formula; system; functional; remark; isotropic hyperfine constant a of yttrium-89 [MHz]; axial component b of the ⁸⁹Y hyperfine tensor (where A∥ = a + 2b) [MHz]
cubic yttrium sesquioxide; N at the O position next to an Y monovacancy (N_O–V_Y), charge -1, spin 1/2, on the Y site with 6 O at a mean 2.28 Å, about C1 symmetry, nucleus: Y with 5 O at 2.14 to 2.29 Å, 3.48 Å from the atom with the most spin; HSE06; "this charge is never the stable one; the isotropic part lacks core polarization"; -0.27; -0.30